First-principles data

When AsNiSc$_2$(0 1 0) (Amm2) (5.5 Å film) is calculated with BEEF-vdW, the E$_{vac}$ − E$_F$ is 3.99 eV.